First-principles data

| crystal | case | theory | shortest bond from adsorbate N to surface Mo [Å] | largest change in Hf-N bond length on adsorption [Å] | largest change in C-N bond length on adsorption [Å] | largest change in C-H bond length on adsorption [Å] |
|---|---|---|---|---|---|---|
| Hf(NEtMe)4 adsorbed on bare Mo(110) | intact molecule, surface coverage 0.65 nm^-2 | r2SCAN+rVV10 | 2.31 | 0.145 | 0.025 | 0.024 |